melt-quenched amorphous Ge–Te–Se (22 at.% Ge, 38 at.% Te and 40 at.% Se) by r2SCAN with HSE06's shift (remark: a learned potential made the glass) -> index of refraction (n) for 1550 nm light 3.076